Calculated properties

## CaF6Ni (R-3, #148)
PBEsol results
remark: doubtful: two programs disagree under PBEsol
R(589 nm): 10.31 %
n(589 nm): 1.930

## CdF6Hf (P4/mmm, #123), -0.75% biaxial strain in the (001) plane
PBEsol results
remark: doubtful: the smearing may have much effect on the result
R(589 nm): 2.933 %
n(589 nm): 1.413
extinction coefficient at 589 nm: 0.002

## 1T-palladium diselenide (P-3m1, #164)
LDA results
R(589 nm): 69.34 %
n(589 nm): 2.717
extinction coefficient at 589 nm: 4.651
n(193 nm): 1.762
extinction coefficient at 193 nm: 1.095

## Cu2InNi2Pd (P3m1, #156)
PBEsol results
R(589 nm): 60.71 %
n(589 nm): 2.212
extinction coefficient at 589 nm: 3.493
n(193 nm): 1.432
extinction coefficient at 193 nm: 1.740